{"compound": "(0001) face of ruthenium with 25% of its hcp hollows filled by oxygen in a 2×2 superstructure", "system": "C atom (bonded to H and 2 N; C-N 1.32 to 1.33 Å) of intact adsorbed 1,2,4-triazole, adsorbate coverage of 0.99 per nm²", "method": "RPBE ΔSCF on r2SCAN+rVV10 geometries", "remark": "its lab check passed, but had no case like this", "E_B(C 1s) (E_F = 0, calibrated to one experimental line) [eV]": 286.03}
{"compound": "OH-terminated α-cristobalite SiO2(101) bearing 4.9 single Si–OH groups per square nanometer", "system": "C atom (in C7H19HfN2O; bonded to 3 H and N; 3.9 Å above the adsorbate-free surface's top heavy atom) of the adsorbed product of the step O-Hf(NEtMe)3* + MeOH → O-Hf(NEtMe)2(OMe)* + HNEtMe (earlier: Hf(NEtMe)4 binds at O-H and loses NEtMe as HNEtMe), adsorbate coverage of 0.61 per nm²", "method": "r2SCAN ΔSCF on r2SCAN+rVV10 geometries", "remark": "its lab check passed, but had no case like this; the product may have lower forms", "C 1s XPS peak position on a binding-energy scale zeroed at the adsorbate-free surface's vacuum level and calibrated with one measured line [eV]": 290.58}